Simulation summary

a-InGaZnO$_{4}$ model prepared by cooling at 3 K/ps, Zn atom (neighbours O at 2.03, 2.06, 2.09, 2.10 and 2.18 Å; nearest metal Zn at 2.82 Å), defect-free, quenched sample 8; LAK ΔSCF on r2SCAN geometries (remark: not checked against measurements; a learned potential made the glass); Zn 2p binding energy relative to the average for zinc in the defect-free film: -0.23 eV
N-for-O substitution in amorphous In-Zn oxide with 2 In to every 1 Zn, at an O site originally bonded to In at 2.04 Å, In at 2.05 Å, In at 2.11 Å; HSE06 (remark: a learned potential made the glass; not checked against measurements, and a related check on crystals missed; one site in one model; includes a lasting rearrangement of the glass); (+/−) defect level above the top of the valence band: 1.32 eV
BPSG with an atomic ratio B:P:Si = 3:2:14 (modeled as Si$_{28}$B$_{6}$P$_{4}$O$_{75}$), one HF molecule, at one cell's lowest site, centred 2.08 Å from the nearest atom of the undisturbed glass, closest contact H to O 1.31 Å; r2SCAN+rVV10 (remark: not checked against measurements; the glass is a bond-switching model; for the intact gas, which may also react with the glass); solution energy E$_{sol}$ (gas-phase reference, negative = bound): -0.77 eV; change in zero-point energy on dissolution: 0.06 eV
dissociative electron attachment to gas-phase HfCl$_{3}$ yielding HfCl$_{2}$⁻ + Cl; PBE0-D3(BJ)//ωB97X-D3(BJ) (remark: not checked against measurements); thermochemical reaction threshold ΔE(0 K): 3.96 eV
Ru(0001) with 1 ML of H in fcc hollow sites, (dimethylamino)trimethylsilane adsorbed, 1.01 nm² cell; optB88-vdW//r2SCAN+rVV10 (remark: not checked against measurements); molecular adsorption energy (negative if bound): -0.77 eV
dissociation of adsorbed HCOOH into adsorbed CHOH and O on Mo(321); RPBE//rev-vdW-DF2 (remark: not checked against measurements); reaction energy with each species adsorbed separately: -0.76 eV
a-SiO$_{2}$ with Si-CH$_{3}$ species at an areal density of 4.1 nm⁻², etch step (*O)2Si(CH3)2 + HCl(g) → (*O)2SiCl(CH3) + CH4(g) (HCl replacing CH3), at the Si that starts bonded to O at 1.64, O at 1.65, C at 1.84 and C at 1.85 Å, whose 1.84 Å bond breaks, 1.45 nm² cell; HSE06-D3(BJ)//r2SCAN+rVV10 with a CCSD(T) cluster correction (remark: not checked against measurements; one patch of a glass that a learned potential made; one site of one small amorphous model); pre-reaction adsorption energy (negative = favorable): -0.28 eV
polar orthorhombic (Pca21) Hf$_{0.5}$Zr$_{0.5}$O$_{2}$ with Fe on 6.25% of the cation sites and compensating vacancies on 1.56% of the O sites, stress-free, one quasi-random Hf15Zr15Fe2O63 cell, single domain, axis 1 the long one and 3 along the polarization as counted from fluorite; HSE06 (remark: not checked against measurements); piezoelectric tensor element e33: -1.47 C/m²; piezoelectric tensor element e31: -2.28 C/m²; piezoelectric tensor element e32: -1.72 C/m²; piezoelectric tensor element e15: -0.35 C/m²; piezoelectric tensor element e24: 0.58 C/m²